Formula  Space group  Functional  Result
Hg3CdTe4  P-43m  r2SCAN+rVV10  ⟨V_Bader⟩(Hg) 29.9 Å^3; ⟨V_Bader⟩(Cd) 24.9 Å^3; ⟨V_Bader⟩(Te) 40.8 Å^3
BaRhPdSn2  P4/nmm  r2SCAN  principal EFG component V_zz at the Pd site -3.32 ×10²¹ V/m²; (V_xx − V_yy)/V_zz at the Pd site 0.00; size of the Pd NMR quadrupolar coupling C_Q 53.0 MHz; highest-frequency Pd NQR line 15.9 MHz